DFT results

Formula & Symmetry & Case & Theory & Remark & Result \\
\hline
Ga₃AlSb₄ & P4̄m2, tetragonal & - & r2SCAN meta-GGA & - & theoretical band gap 0.69 eV \\
GeSi₉ & I4̄, tetragonal & - & GFN1-xTB (tight binding) & - & transverse speed of sound in a polycrystal 4.324 km/s; elastic Debye temperature 509.4 K \\
PdAu₃Sn & P3m1, trigonal & - & PET-OMat-S (machine-learned potential) & - & elastic constant C11 112.0 GPa; elastic constant C12 114.2 GPa; elastic constant C13 82.06 GPa; elastic constant C33 150.7 GPa; elastic constant C44 -3.07 GPa \\
Ba₃HfSn₂O₉ & P4/mmm, tetragonal & - & r2SCAN meta-GGA & - & volume 14.2 Å³ per atom \\
ZrTi₃O₈ & C222, orthorhombic & - & rigid-ion Morse (force field) & - & volume 12.1 Å³ per atom \\
NbTaSi₂ & Pmm2, orthorhombic & under 2.5 GPa & PET-MAD-S 1.6 (machine-learned potential) & - & volume 15.5 Å³ per atom \\
GeO (germanium(II) oxide) & - & sheet & DFT (PBEsol) & - & mean distance to the nearest neighbour 2.070 Å; height between the outermost atoms 2.100 Å; lattice constant a 3.567 Å; mean distance from the Ge site to its 4 nearest neighbours 2.070 Å \\
Ba2ZnSb2 & Ibam & - & HSE06@PBE & - & theoretical band gap 0.76 eV \\
Mn₅Co₄Pd & P4/mmm, tetragonal & - & PET-OMat-S (machine-learned potential) & - & formation energy -0.07 eV per atom \\
B2NP & P3m1 & - & BLYP & - & hole mass (harmonic mean over directions) 0.362 m_e \\
RuFe₂Pt & P4/mmm, tetragonal & - & DFT (PBEsol) & not the ground state & volume 12.9 Å³ per atom \\
PbCdSeTe & R3m, rhombohedral & -1.6% strain applied along the [0001] axis & r2SCAN meta-GGA & - & mean transverse strain 0.541 % \\